Compound  System  Method  Remark  net N gain per ALD cycle at a substrate temperature of 400 °C [atoms/nm²]  net Ta gain per ALD cycle at a substrate temperature of 400 °C [atoms/nm²]
TaBr5/(CH3)3CNH2 thermal ALD of TaN on N-terminated ε-TaN(10-11)  doses: 10 Pa for 2 s then 100 Pa for 10 s, with 5 s purges  a mean-field microkinetic model on rev-vdW-DF2 (worse than guessing on published processes)  this model missed its lab check; the model lacks some of a nitride's states, so a lack of growth may be false; etching, with solid C favoured; that may be false, as this functional puts deposition too far uphill; not yet steady; etching may be this functional's error  -0.23  -0.23